First-principles data

Compound & Symmetry & Case & Method & Remark & Result \\
\hline
tetragonal KAuC$_2$ & P4/mmm & (110)-oriented surface, 9.0 Å thin film & HSE12 & doubtful: it includes the strain energy of another functional's geometry & surface energy per unit area 0.14 J/m2 \\
monoclinic Ba$_3$ZnHgP$_4$ & Cm & - & PET-OMAD-S (machine-learned potential) & - & polycrystalline shear wave velocity 2.192 km s⁻¹; θ$_D$ from elastic constants 244.9 K \\